At the PBEsol level, RbH8InN4 (#85) shows an atomic volume of 11.2 A^3/atom.
At the rev-vdW-DF2 level, Ba2BiTaO6 (#25) (with the lattice vectors of Pb2BiTaO6) shows a CBM effective mass of 0.95 m0.
At the GW (G0W0@PBE) level, SrAs2O6 (#162) shows a calculated smallest direct gap of 5.742 eV.
At the r2SCAN+SOC level, Ta3Nb2VN6 (#143) (+2.4% equibiaxial strain in (0001), other strain components zero) shows a mean density of states in a window of roughly ±0.4 eV centred on EF of 0.148 states/eV per atom.